Calculated properties

Formula	Space group	System	Functional	Remark	Result
Sn₃RhLa	I4mm, No. 107	-	r²SCAN	-	lowest optical phonon at the zone centre (negative if imaginary) 69.89 cm⁻¹
Pd₃CdMgSi	R3m, No. 160	-0.8% strain applied along the [11̄00] axis	PBEsol	-	lowest optical phonon at the zone centre (negative if imaginary) -41.96 cm⁻¹
Al₂Mn₂SiGe	Imma, No. 74	-	PBEsol	-	bulk modulus 145 GPa
PdBi₂	Fm3̄m, No. 225	-	r²SCAN	-	density of states within about 0.2 eV of the Fermi level 0.326 states/eV per atom; mean Fermi velocity 8.477 10⁵ m/s
Ga₃NPSb	P3m1, No. 156	sheared by +0.75% between the [0001] and [112̄0] axes	r²SCAN	without LO-TO splitting	highest zone-center phonon 579 cm-1
Rb2TeO4	I4/mmm	-	LAK	-	hole mass (harmonic mean over directions) 2.312 m_e
Mn₄Fe	I4/m, No. 87	-	LDA	not the ground state; doubtful	volume 10.0 Å³/atom
NiPtCo₂Cu₂	P4/mmm, No. 123	+1% biaxial strain parallel to (001)	LDA	-	magnetic moment 0.65 μB/atom